Calculated properties

At the HSE06 level, NaCdCl3 (R-3) shows a calculated smallest direct band-gap energy Eg,dir of 5.34 eV and a calculated band gap including spin-orbit coupling of 5.23 eV.
At the r²SCAN+U level, monoclinic Ca₂InMoO₆ (P2₁/c) shows an incompressibility of 160 GPa.
At the r²SCAN+rVV10 shifted to the HSE06 gap level, CsCdP (P4/nmm) shows a static refractive index n(0) of 2.79, a clamped-ion dielectric permittivity ε(∞) of 7.81, a n(589 nm) of 3.23, a double refraction at long wavelengths of 0.204, a double refraction for 589 nm light of 0.349 and a lowest photon energy with direct absorption coefficient α_dir ≥ 1 μm⁻¹ of 1.77 eV.
At the r²SCAN level, tetragonal Ba₂PdZn₃Ga₄ (P4̄m2) shows an average atomic basin volume of barium from Bader analysis of 26.0 Å³, an average atomic basin volume of palladium from Bader analysis of 22.8 Å³, an average atomic basin volume of zinc from Bader analysis of 19.5 Å³ and an average atomic basin volume of gallium from Bader analysis of 21.3 Å³.